Computed values

[PET-OMat-S (machine-learned potential)] Co4NbTi in F-43m, no. 216, neutral Nb-on-Ti antisite defect, 24-atom cell, from the pure elements: formation energy = 0.51 eV
[MACE-MPA-0 (machine-learned potential)] O2Zr in Pca2_1, no. 29, neutral O self-interstitial, 24-atom cell, Zr-rich: formation energy = 7.06 eV
[r2SCAN] HfSnO4 in Cmmm, neutral O vacancy (next to 1 Hf and 2 Sn), 24-atom cell, from the pure elements (remark: doubtful: it includes the strain energy of another functional's geometry): formation energy = 4.97 eV
[PBE] LaYO3 in P21/m, neutral La vacancy, 30-atom cell, from the pure elements (remark: doubtful: it includes the strain energy of another functional's geometry): formation energy = 11.62 eV
[r2SCAN] BrCl4Na5 in R-3m, no. 166, neutral interstitial H, 30-atom cell, from the pure elements (remark: doubtful: it includes the strain energy of another functional's geometry): formation energy = 2.49 eV
[PBE] WMoN2 in P3m1, neutral N vacancy (next to 1 Mo and 3 W), 36-atom cell, from the pure elements (remark: doubtful: it includes the strain energy of another functional's geometry): formation energy = 0.95 eV
[PBE] ScAl2N3 in P3m1, neutral N-on-Al antisite (site 2 of 2), 24-atom cell, from the pure elements (remark: doubtful: it includes the strain energy of another functional's geometry): formation energy = 8.81 eV
[PET-OMat-S (machine-learned potential)] Al3AsGa2P4 in Cm, no. 8, neutral Ga vacancy defect (site 1 of 2), 30-atom cell, from the pure elements: formation energy = 4.60 eV
[PBE] Ni3O8Zn2 in P6_3mc, no. 186, neutral Zn self-interstitial, 26-atom cell, from the pure elements: formation energy = -1.74 eV
[PET-OMat-S (machine-learned potential)] WTi3Si4 in Pmm2, neutral N interstitial, under -0.5% of biaxial strain in the (001) plane ({10-10} on the underlying hexagonal axes), 32-atom cell, from the pure elements: formation energy = -0.88 eV
[PBE+D3] MgO2Zn in R-3m, no. 166, neutral O vacancy defect, 28-atom cell, from the pure elements (remark: doubtful: it includes the strain energy of another functional's geometry): formation energy = 5.45 eV
[PBE+D3(BJ)] InGa3Se4 in P3m1, neutral Ga-on-Se antisite (site 3 of 4), 32-atom cell, from the pure elements: formation energy = 2.79 eV
[PBE] AlCu in P-6m2, no. 187, neutral interstitial B, 36-atom cell, Cu-rich: formation energy = 1.86 eV
[PBE] C5Nb2Ta3 in R-3m, no. 166, neutral Ta vacancy defect (site 1 of 2), 40-atom cell, from the pure elements: formation energy = 4.25 eV
[r2SCAN] B2 MnPd, neutral Pd vacancy defect, 32-atom cell, Mn-rich: formation energy = 0.68 eV
[PET-OMat-S (machine-learned potential)] Mo4N5Y in P4/mmm, no. 123, neutral Mo vacancy defect, 30-atom cell, from the pure elements: formation energy = 0.86 eV
[PBEsol] HfO8Zr3 in P-42m, no. 111, neutral Zr self-interstitial, 24-atom cell, from the pure elements (remark: doubtful): formation energy = 2.95 eV
[SevenNet-0 (machine-learned potential)] Ga2InO6Sc in R3, no. 146, neutral Sc self-interstitial, 40-atom cell, from the pure elements: formation energy = 0.12 eV
[r2SCAN] M'-YTaO4 in P2/c, neutral Ta vacancy, 24-atom cell, from the pure elements (remark: doubtful: it includes the strain energy of another functional's geometry): formation energy = 18.31 eV
[r2SCAN] Ga3Al2InN3P3 in P31m, neutral P vacancy (next to 1 Al and 3 Ga), 36-atom cell, from the pure elements (remark: doubtful: it includes the strain energy of another functional's geometry): formation energy = 1.93 eV
[PBEsol] BeSe in P63mc, neutral Se vacancy, under -3% of biaxial strain in the (0001) plane, 36-atom cell, Se-rich: formation energy = 4.37 eV
[PBE] scheelite-type CaF4Zn, neutral Ca vacancy defect, 24-atom cell, from the pure elements: formation energy = 13.39 eV
[PET-OMat-S (machine-learned potential)] CCr2Ga MAX phase, neutral Cr vacancy defect, 32-atom cell, from the pure elements: formation energy = 1.78 eV
[SevenNet-l3i5+D3(BJ) (machine-learned potential)] LiNaNb2O6 in R3, no. 146, neutral Li-on-Nb antisite defect (site 2 of 2), 40-atom cell, from the pure elements: formation energy = 10.85 eV